HfCs2Cl4Br2 in C2/m, under biaxial strain of +2% in the (100) plane by PBEsol => frequency of the lowest Γ-point optical mode (negative values denote imaginary frequencies) 32.37 cm^-1, direction-averaged optical dielectric constant 3.162, static refractive index n(0) averaged over directions 1.778